Simulation summary

compound  case  functional  remark  C_Q (e²qQ/h) of ⁷¹Ga [MHz]
non-crystalline In–Ga–Zn oxide with [In]:[Ga]:[Zn] = 3:1:1  Ga atom (bonded to 5 O at 1.88 to 2.16 Å), pristine, quenched model 5  r2SCAN with semicore states  such values missed their lab check; a learned potential made the glass  12.5